B4 Ta1 Zr1 (No. 191), partner: Zn(0001) by r2SCAN+rVV10 => work of adhesion to Zn(0001) by r2SCAN+rVV10 3.16 J/m²